First-principles data

When H2O adsorbed on a full inhibitor layer of butanal (bound by butanal → C4H7O* + ½ H2; 5.6 per nm²) on bare TiN(100) (1.78 nm² cell) is calculated with optB88-vdW//r2SCAN+rVV10 (remark: r2SCAN+rVV10 missed its lab check on layers' densities and losses; includes a rearrangement of the surface), the energy of molecular adsorption, with negative values meaning bound is -1.09 eV.
When the reaction C12H28NSi* + H2O → SiMe2(nOct)(NMe2) + OH* at a full inhibitor layer of (dimethylamino)dimethyl(octyl)silane (bound by SiMe2(nOct)(NMe2) → SiC12H28N* + ½ H2; 1.3 per nm²) on bare Cu(111) (1.48 nm² cell) is calculated with rev-vdW-DF2//r2SCAN+rVV10 (remark: r2SCAN+rVV10 missed its lab check on layers' densities and losses), the reaction energy to the adsorbed products, relative to the separated reactants is -0.58 eV, the energy of the separated products relative to the separated reactants is 0.84 eV, the overall energy change from isolated reactants to isolated products (with annealing of the surface) is 0.71 eV and the gaseous product desorption energy is 1.42 eV.
When the reaction WOCl4 → WOCl3* + Cl* at a full inhibitor layer of (dimethylamino)trimethylsilane (bound by SiMe3(NMe2) → SiC5H14N* + ½ H2; 2.0 per nm²), less one molecule per cell, on W (110), bare (1.48 nm² supercell, gas pressure 10 Pa) is calculated with transition-state theory on optB88-vdW//r2SCAN+rVV10 (remark: not checked against measurements; an upper limit; with estimated vibrations), the lg of the reactive collision probability at the surface at 400 °C is 0.0.
We ran r2SCAN+rVV10 on the reaction [C4H9S]* + Ru(tmm)(CO)3 → [C4H9S]Ru(tmm)(CO)2* + CO (Ru(tmm)(CO)3 = tricarbonyl(trimethylenemethane)ruthenium) at a full inhibitor layer of butanethiol (bound by BuSH + OH* → C4H9S* + H2O; 5.7 per nm²), less one molecule per cell, on OH-terminated wz-CoO(0001), 5.7 bridge-bonded OH per nm², a model for cobalt's native oxide (1.40 nm² supercell) (remark: not checked against measurements; from a constrained structure, not a true saddle) and found that its TS energy relative to separated reactants is 3.72 eV and its activation barrier from the adsorbed state is 4.22 eV.
When the reaction Si-H* + Hf(NEtMe)4 → Si-NEtMe* + HfH(NEtMe)3 (Hf(NEtMe)4 = tetrakis(ethylmethylamido)hafnium) on Si(110):H with one Si–H bond per top-layer atom (1.25 nm² supercell) is calculated with HSE06-D3(BJ)//r2SCAN+rVV10 (remark: not checked against measurements), the energy of the separated products relative to the separated reactants is 0.57 eV.
We ran transition-state theory on HSE06-D3(BJ)//r2SCAN+rVV10 on the reaction MoCl5 → MoCl4* + Cl* at a full inhibitor layer of (dimethylamino)trimethylsilane (bound by SiMe3(NMe2) + H* → SiC3H9* + C2H7N; 2.7 per nm²), less one molecule per cell, on amorphous MoO3 with 4.1 OH per nm² (a model of molybdenum's native oxide) (1.46 nm² cell, gas at 10 Pa) (remark: not checked against measurements; a structure isn't fully relaxed; a surface atom is drawn up, over an unknown barrier; from a constrained structure, not a true saddle; one patch of a glass that a learned potential made; the product can fall back, so it assumes a further step that takes 1 s; with estimated vibrations) and found that its log10 of the net rate per site in s⁻¹ at 250 °C, ignoring competing reactions is -8.2, its log10 of the net rate per site in s⁻¹ at 400 °C, ignoring competing reactions is -9.4 and its log10 of the net rate per site in s⁻¹ at 550 °C, ignoring competing reactions is -10.1.
When the reaction Ru(tmm)(CO)3 → Ru(tmm)(CO)2* + CO (Ru(tmm)(CO)3 = tricarbonyl(trimethylenemethane)ruthenium) on amorphous HfO₂ with a surface F density of 6.7 nm⁻² (1.19 nm² supercell, gas pressure 10 Pa) is calculated with transition-state theory on r2SCAN+rVV10 (remark: this method missed its lab check on sticking probabilities; one patch of a glass that a learned potential made; the slab has a lower form), the log10 of the net rate per site in s⁻¹ at 150 °C, ignoring competing reactions is -9.3, the log10 of the net rate per site in s⁻¹ at 250 °C, ignoring competing reactions is -7.7, the log10 of the net rate per site in s⁻¹ at 350 °C, ignoring competing reactions is -6.6 and the log10 of the net rate per site in s⁻¹ at 450 °C, ignoring competing reactions is -5.8.
When the reaction C3H4F3S* → C3H4F3* + S* at a full inhibitor layer of CF3C2H4SH (bound by CF3C2H4SH → C3H4SF3* + ½ H2; 5.7 per nm²) on Ru (0001), bare (1.57 nm² supercell) is calculated with transition-state theory on optB88-vdW//r2SCAN+rVV10 (remark: r2SCAN+rVV10 missed its lab check on layers' densities and losses; the loss may only thin the layer; the product can fall back, so it assumes a further step that takes 1 s; the products may lie far above their lowest places; with estimated vibrations), the log10 of the net rate per site in s⁻¹ at 150 °C, ignoring competing reactions is -3.3, the log10 of the net rate per site in s⁻¹ at 250 °C, ignoring competing reactions is -2.7, the log10 of the net rate per site in s⁻¹ at 350 °C, ignoring competing reactions is -2.3 and the log10 of the net rate per site in s⁻¹ at 450 °C, ignoring competing reactions is -2.1.
When dimethylbis(methylcyclopentadienyl)hafnium adsorbed on Mo (110), bare (1.12 nm² supercell) is calculated with RPBE//r2SCAN+rVV10 (remark: not checked against measurements; the adsorbed molecule has a nearly broken bond), the energy of molecular adsorption, with negative values meaning bound is 0.78 eV.
When (1,3-cyclohexadiene)(methylcyclopentadienyl)iridium adsorbed on a full inhibitor layer of (dimethylamino)trimethylsilane (bound by SiMe3(NMe2) + H* → SiC3H9* + C2H7N; 2.8 per nm²), less one molecule per cell, on amorphous SiO₂ with 4.1 OH/nm² (1.45 nm² supercell, gas pressure 10 Pa) is calculated with transition-state theory on ωB97M-V//r2SCAN+rVV10 (remark: not checked against measurements; one patch of a glass that a learned potential made; the slab has a lower form; with estimated vibrations), the log10 of the equilibrium fractional coverage by the intact molecule at 250 °C, ignoring reactions is -7.4.
We ran transition-state theory on ωB97M-V//r2SCAN+rVV10 on the reaction O-[C3H9Si]* + MoO2Cl2 → O-MoO2Cl* + [C3H9Si]Cl at a full inhibitor layer of (dimethylamino)trimethylsilane (bound by SiMe3(NMe2) + H* → SiC3H9* + C2H7N; 3.0 per nm²) on hydroxylated monoclinic ZrO2(-111), with 4.5 bridging OH per nm² (1.33 nm² cell, gas at 10 Pa) (remark: not checked against measurements; from a constrained structure, not a true saddle; the top may be a constrained point on the way into the layer; with estimated vibrations) and found that its base-10 logarithm of the unimolecular rate constant from the adsorbed state in s⁻¹ at 400 °C is 4.2.